compound, space group, method, remark, result
O₃Y₂(011̄2), "R3̄c, #167", r2SCAN, "on (01−12), nearest to O and Y", "E_ads(dissociated H₂, adjacent fragments, r2SCAN) -0.15 eV"
Pd6Pt3AsTe17, P3m1, r2SCAN, -, density 8.60 g/cc; energy relative to the most stable decomposition products 22 meV per atom; crystal binding energy relative to isolated atoms 3.43 eV/atom; density of states at the Fermi level 0.41 per eV per atom
AlC₂Lu₂Ta, "P6₃/mmc, #194", r2SCAN, -, rigidity modulus 90 GPa; Young's modulus 219 GPa
NiO₂₄Ti₁₁, "C2/m, #12", r2SCAN+U, -, density 4.34 g/cc; energy relative to the most stable decomposition products 40 meV per atom